Calculations on SnSi2O6 [C2] ((001)-plane biaxial strain: -2.25%) with PBEsol (remark: doubtful) yield an orientationally averaged effective hole mass (harmonic average) of 3.175 m_e.
In the lab, unstrained Bi2Te3 (R-3m) shows a hole mass of 0.2 m_e (300 K). With MS2, we obtain for bismuth(III) telluride (Bi2Te3) [R-3m] ((0001)-plane biaxial strain: -1.5%) an orientationally averaged effective hole mass (harmonic average) of 0.056 m_e.
With rev-vdW-DF2, we obtain for Ge2O3H2 [R-3] an orientationally averaged effective hole mass (harmonic average) of 2.694 m_e.
As measured, unstrained TiO2 (anatase, I41/amd) has a hole mass of 0.8 m_e (298 K). Calculations on titania (TiO2) [P3_221] ((11-20)-plane biaxial strain: +2.4%) with PBEsol+U (remark: doubtful) yield an orientationally averaged effective hole mass (harmonic average) of 1.735 m_e.
Calculations on willemite-II silicon nitride ([001]–[110] shear strain: +2.25%) with PBE (remark: doubtful) yield an orientationally averaged effective hole mass (harmonic average) of 1.294 m_e.
With GLLB-SC, we obtain for Al2AsSb [Pmn21] (-4.5% uniaxial strain along [010]) (remark: doubtful) an orientationally averaged effective hole mass (harmonic average) of 0.329 m_e.
With PBEsol+D3, we obtain for ordered Mg0.5Cd0.5In2O4 [F-43m] (in the unit cell of MgCdGa4O8) (remark: doubtful) an orientationally averaged effective hole mass (harmonic average) of 5.629 m_e.
Calculations on AlB2N3 [Fmm2] with LAK yield an orientationally averaged effective hole mass (harmonic average) of 1.127 m_e.
Calculations on zirconium germanate (ZrGeO4) [Cmmm] with r2SCAN yield an orientationally averaged effective hole mass (harmonic average) of 1.703 m_e.
Calculations on Cs2LiGaH4F2 [C2/m] (+2% uniaxial strain along [001]) with GLLB-SC (remark: doubtful) yield an orientationally averaged effective hole mass (harmonic average) of 1.573 m_e.
With PBE, we obtain for ordered HfGe0.5Si0.5O4 [R3m] an orientationally averaged effective hole mass (harmonic average) of 2.132 m_e.
With PBEsol, we obtain for SnZnMgO4 [Imma] (biaxially strained by +3% in the (001) plane, cell otherwise fixed) (remark: doubtful) an orientationally averaged effective hole mass (harmonic average) of 1.596 m_e.
With PBE+D3(BJ), we obtain for lithium metagermanate (Li2GeO3) [Cmc2_1] ((010)-plane biaxial strain: +1%) (remark: doubtful) an orientationally averaged effective hole mass (harmonic average) of 3.117 m_e.
Calculations on ordered CdSn0.5Ge0.5O3 [R3] with r2SCAN yield an orientationally averaged effective hole mass (harmonic average) of 2.035 m_e.
Calculations on Fe2ScAlO6 [R3] with PBE (remark: doubtful) yield an orientationally averaged effective hole mass (harmonic average) of 2.821 m_e.
Calculations on calcite-type InBO3 [R-3c] (-3% biaxial strain in the (10-10) plane) with r2SCAN yield an orientationally averaged effective hole mass (harmonic average) of 1.398 m_e, an elastic strain energy of 17.28 meV per atom and a direction-averaged in-plane stress σ_ip (positive for tension) of -8.650 GPa.
With LDA, we obtain for tetragonal bismuthyl bromide [P4/nmm] (ε_[100] = +0.75%, uniaxial) (remark: doubtful) an orientationally averaged effective hole mass (harmonic average) of 1.057 m_e.
With r2SCAN, we obtain for Cd2BaPAs [P4mm] an orientationally averaged effective hole mass (harmonic average) of 0.395 m_e.
Calculations on InAlN2 [P3m1] with GLLB-SC yield an orientationally averaged effective hole mass (harmonic average) of 0.586 m_e.
Calculations on SnTi2Ba3O9 [Cmm2] with PBE (remark: doubtful) yield an orientationally averaged effective hole mass (harmonic average) of 1.171 m_e.
Calculations on ordered ZnS0.875Se0.125 [P3m1] with LDA yield an orientationally averaged effective hole mass (harmonic average) of 0.410 m_e.
Calculations on ordered Ga0.5Al1.5O3 [Pm] with PBE yield an orientationally averaged effective hole mass (harmonic average) of 0.771 m_e.
Calculations on AlB3N4 [Pmm2] (at a pressure of 1.5 GPa) with vdW-DF-C09 (remark: doubtful) yield an orientationally averaged effective hole mass (harmonic average) of 1.171 m_e.
With PBEsol, we obtain for V3Sc3N8 [P-6] an orientationally averaged effective hole mass (harmonic average) of 1.179 m_e.
With GLLB-SC, we obtain for Sn2ZrS6 [C2/m] ((001)-plane biaxial strain: -2.25%) an orientationally averaged effective hole mass (harmonic average) of 0.582 m_e.
With PBEsol, we obtain for ordered ZnGe0.5Si0.5N2 [P2_1] ((001)-plane biaxial strain: +3%) (remark: doubtful) an orientationally averaged effective hole mass (harmonic average) of 0.693 m_e.
With PBE, we obtain for ordered BeZnS1.5Se0.5 [P3m1] an orientationally averaged effective hole mass (harmonic average) of 0.412 m_e.
Calculations on In2AlP2Sb [Imm2] with PBEsol (remark: doubtful: the gap is so narrow that the bands may be inverted) yield an orientationally averaged effective hole mass (harmonic average) of 0.086 m_e.
Calculations on ordered PbHf0.5Zr0.5O3 [P4/mmm] with PBE (remark: doubtful) yield an orientationally averaged effective hole mass (harmonic average) of 1.681 m_e.
With GLLB-SC, we obtain for α-quartz silicon dioxide (ε_[0001] = +3%, uniaxial) (remark: doubtful) an orientationally averaged effective hole mass (harmonic average) of 4.494 m_e.
Calculations on Al3P2As [P3m1] with PBE yield an orientationally averaged effective hole mass (harmonic average) of 0.309 m_e, an isotropic shear modulus μ (Hill approximation) of 44.47 GPa, an aggregate Young's modulus Y (VRH) of 111.9 GPa, an elastic constant C11 of 144.7 GPa and an elastic constant C12 of 47.88 GPa.
With mBJ, we obtain for ordered ScGa0.5Al0.5O3 [P-6m2] an orientationally averaged effective hole mass (harmonic average) of 1.447 m_e.